Calculated properties

1. ordered PbS0.25Se0.5Te0.25 [Pmmm], P_S center, 1 out of 4: GGA-PBEsol (remark: doubtful) energy of substitution 1.7 eV
2. ScIn2GaO6 [R3], Pb_Ga center, 1 out of 4: GGA-PBEsol energy of substitution 3.3 eV
3. half-Heusler TiPtSn, vanadium dopant on a Ti site, 1 out of 8: PET-OMat-S+D3(BJ) (machine-learned potential) energy of substitution 1.6 eV
4. KMo2AgC2 [P-6m2], Pt substituting for Ag, 1 in 4: GGA-PBEsol (remark: doubtful: it includes the strain energy of another functional's geometry) energy of substitution -0.8 eV